First-principles data

Formula, Symmetry, Method, Formation energy from the elements [eV/atom]
tetragonal Au4K3Te8, P4/m, r2SCAN+rVV10, -0.4
rhombohedral InBi2Te3Cl3, R-3, r2SCAN+rVV10, -0.8